First-principles data

## K2PdH3 [Immm]
r²SCAN results
formation energy ΔEcp relative to the most competing phases: 45 meV atom⁻¹
Fermi-level density of states: 0.14 per eV per atom

## CaLa5Al2 [Amm2]
r²SCAN results
formation energy ΔEcp relative to the most competing phases: 35 meV atom⁻¹
Fermi-level density of states: 1.08 per eV per atom

## CsBF4 [P4/n]
r²SCAN results
formation energy ΔEcp relative to the most competing phases: 8 meV atom⁻¹

## Zn2TiO4 [Cc]
r²SCAN results
formation energy ΔEcp relative to the most competing phases: 30 meV atom⁻¹

## PdH [P63/mmc]
r²SCAN results
formation energy ΔEcp relative to the most competing phases: 71 meV atom⁻¹
Fermi-level density of states: 0.25 per eV per atom

## ScRhH [P4/mmm]
r²SCAN results
formation energy ΔEcp relative to the most competing phases: 48 meV atom⁻¹
Fermi-level density of states: 0.27 per eV per atom

## SrAgO2 [P4/mmm]
r²SCAN results
formation energy ΔEcp relative to the most competing phases: -7 meV atom⁻¹
Fermi-level density of states: 0.15 per eV per atom

## Li3PS4 [Cm]
r²SCAN results
formation energy ΔEcp relative to the most competing phases: 26 meV atom⁻¹

## RhReAs2Te2 [P-1]
r²SCAN+rVV10 results
formation energy ΔEcp relative to the most competing phases: 12 meV atom⁻¹

## Be [R-3m]
r²SCAN+rVV10 results
formation energy ΔEcp relative to the most competing phases: 42 meV atom⁻¹
E_coh: 3.85 eV per atom
Fermi-level density of states: 0.05 per eV per atom
expt.: Be (P63/mmc): cohesive energy = 78 kcal/mol (298 K)

## BrF3 [P212121]
r²SCAN+rVV10 results
formation energy ΔEcp relative to the most competing phases: 7 meV atom⁻¹

## W3Re2B4C3 [P3m1]
r²SCAN results
formation energy ΔEcp relative to the most competing phases: 78 meV atom⁻¹
E_coh: 7.46 eV per atom
Fermi-level density of states: 0.23 per eV per atom

## Rb2TlH3S3 [Cm]
HSE results
formation energy ΔEcp relative to the most competing phases: 10 meV atom⁻¹

## ThBN [Cmcm]
r²SCAN+rVV10 results
formation energy ΔEcp relative to the most competing phases: -7 meV atom⁻¹
Fermi-level density of states: 0.26 per eV per atom

## Ba3ZrO5 [Pmm2]
r²SCAN results
formation energy ΔEcp relative to the most competing phases: 15 meV atom⁻¹

## AlTaO4 [P-421m]
r²SCAN results
formation energy ΔEcp relative to the most competing phases: 36 meV atom⁻¹

## KCa4(BO3)3 [Ama2]
r²SCAN results
formation energy ΔEcp relative to the most competing phases: -16 meV atom⁻¹

## K2SnF6 [P31c]
r²SCAN results
formation energy ΔEcp relative to the most competing phases: 15 meV atom⁻¹

## KSrPd3Au [R3m]
r²SCAN results
formation energy ΔEcp relative to the most competing phases: -8 meV atom⁻¹
Fermi-level density of states: 0.28 per eV per atom

## Hf2NbIn [P4/mmm]
r²SCAN+rVV10 results
formation energy ΔEcp relative to the most competing phases: -11 meV atom⁻¹
Fermi-level density of states: 0.83 per eV per atom

## MgCoGe [Pnma]
r²SCAN results
formation energy ΔEcp relative to the most competing phases: 22 meV atom⁻¹
Fermi-level density of states: 0.58 per eV per atom

## AcCuCdSe3 [Cmcm]
r²SCAN results
formation energy ΔEcp relative to the most competing phases: 60 meV atom⁻¹

## In3AlAsP3 [Pmm2]
HSE results
formation energy ΔEcp relative to the most competing phases: 21 meV atom⁻¹

## K4BaBi2 [R3m]
r²SCAN results
formation energy ΔEcp relative to the most competing phases: 31 meV atom⁻¹

## CaBeSiO4 [I-4]
r²SCAN+rVV10 results
formation energy ΔEcp relative to the most competing phases: 32 meV atom⁻¹

## NaMgIn2 [P4/nmm]
r²SCAN results
formation energy ΔEcp relative to the most competing phases: 48 meV atom⁻¹
Fermi-level density of states: 0.28 per eV per atom

## RuOsO2Br4 [C2/m]
optB86b-vdW results
formation energy ΔEcp relative to the most competing phases: -3 meV atom⁻¹
Fermi-level density of states: 0.25 per eV per atom

## Sc4SnCN2 [P3m1]
r²SCAN results
formation energy ΔEcp relative to the most competing phases: 43 meV atom⁻¹
E_coh: 5.99 eV per atom
Fermi-level density of states: 0.22 per eV per atom

## Na3LuF6 [Cm]
r²SCAN+rVV10 results
formation energy ΔEcp relative to the most competing phases: 80 meV atom⁻¹

## WMoO6 [Pc]
r²SCAN+rVV10 results
formation energy ΔEcp relative to the most competing phases: 3 meV atom⁻¹
E_coh: 6.15 eV per atom

## Cu7Sb [P4/mmm]
r²SCAN results
formation energy ΔEcp relative to the most competing phases: 70 meV atom⁻¹
Fermi-level density of states: 0.26 per eV per atom

## Ca2WO5 [C2/c]
r²SCAN results
formation energy ΔEcp relative to the most competing phases: 42 meV atom⁻¹